First-principles data

PBE+U run on AgNiHfF7 (space group No. 63) finished: formation energy = -3.0 eV per atom
DFT-PBE run on NaLaZr2O6 (space group No. 121) finished: formation energy = -3.2 eV per atom
WC run on Ba2TiRuO6 (space group P4/mmm), -0.5% biaxial strain in the (001) plane finished: density of states within about 0.2 eV of the Fermi level = 0.388 states/eV per atom
RPBE run on body-centered tetragonal indium finished: density of states within about 0.2 eV of the Fermi level = 0.480 states/eV per atom, mean Fermi velocity = 14.02 10⁵ m/s
PET-OMat-S (machine-learned potential) run on InGa3Sb4 (space group P3m1), +3% biaxial strain in the (0001) plane finished: energy relative to the unstrained cell = 15.45 meV/atom, mean in-plane stress, positive in tension = 2.463 GPa
PBE+D3(BJ) run on P4SeS5 (space group Cm), at 0.5 GPa finished: lowest optical phonon at the zone centre (negative if imaginary) = 57.72 cm⁻¹
DFT (LDA) run on brizziite (sodium antimonate), biaxially strained by +0.5% in the (0001) plane finished: energy relative to the unstrained cell = 0.572 meV/atom, mean in-plane stress, positive in tension = 1.450 GPa
PET-OMat-S+D3(BJ) (machine-learned potential) run on LiAl5S8 (space group No. 216) finished: volume = 18 Å³ per atom